gas-phase reaction GaMe2(NEtMe) → GaHMe2 + MeN=CHMe
functional: transition-state theory on r2SCAN-D4//PBE0-D3(BJ)
remark: not checked against measurements
decadic logarithm of k∞ in s⁻¹ at a temperature of 200 °C: -2.3
decadic logarithm of k∞ in s⁻¹ at a temperature of 300 °C: 0.4
decadic logarithm of k∞ in s⁻¹ at a temperature of 400 °C: 2.3